{"compound": "4H-SiC", "system": "O_i–Al_Si center, 4H polytype, charge +1, Cs symmetry, atom: the defect's Al, with 1 O and 3 C as neighbours", "method": "DFT (r2SCAN)", "maximum eigenvalue of the atom's 3×3 on-site Hessian block (all other atoms frozen) [eV/Å²]": 24.2, "middle eigenvalue of the on-site force-constant matrix with all other atoms held fixed [eV/Å²]": 20.2, "self-force constant along the softest principal axis with the rest of the lattice frozen [eV/Å²]": 13.5}